khatyrkite (Al₂Cu), substitutional niobium impurity at the copper site, Nb doping level: 25% by AM05 -> electronic density of states near the Fermi level (within about 0.4 eV) 0.422 states/eV per atom